Calculated properties

the Y$_2$Au/c-BN (110) contact was studied in r2SCAN with HSE06 band edges (remark: this method failed its lab check), where its Schottky barrier to the conduction band equals 2.76 eV and its Schottky barrier to the valence band equals 3.03 eV.